First-principles data

| formula | case | functional | magnitude of the imaginary frequency [cm-1] | total Hirshfeld charge on the first reactant's atoms [e] |
|---|---|---|---|---|
| the transition state of the gas-phase insertion AlF3 + SiH2 → Al(SiH2F)F2 | singlet path, step 2 of 2 | ωB97X-D3(BJ) | 104 | -0.16 |